Simulation summary

Mg₃CdMnZnO₆ (Cm) by PBEsol → computed bandgap energy 0.0 eV
LaYAl₂O₆ (R32) by PBEsol → computed maximum gap around the Fermi energy 4.520 eV, computed ε(lowest unoccupied) − ε(highest occupied) 4.520 eV
ordered In₀.₅Ga₀.₅Se, V_Ga⁰ center in a sheet, 48-atom host supercell by r2SCAN → WF 5.7 eV
Cs₂NbSbW₂O₁₂ (C2/m) by PBE (remark: doubtful: it includes the strain energy of another functional's geometry) → alloy formation enthalpy from the Imma parent compounds CsSbWO₆ and CsNbWO₆ -3.149 meV per atom